DB_In (back bonds to 2 P + 1 O) near the HfO2/InP interface on the In-terminated (001) face of InP, 1.0 Å into InP from its cation-terminated (001) underside, which forms interface 2 with HfO2 / HISS (remark: one site in one model; shallow levels aren't counted) / lowest-energy charge state over the entire InP bandgap 1 e
H interstitial near the interface between Al2O3 and In-terminated InP(001), 0.7 Å into the amorphous Al2O3 from interface 2, the lower cation-terminated (001) face of InP against Al2O3, bonded to 1 O at charge +1, bonded to 1 In at charge -1 / HISS (remark: one site in one model; shallow levels aren't counted; includes a wider rearrangement of the stack; its depth differs with its charge) / lowest-energy charge state over the entire InP bandgap 1 e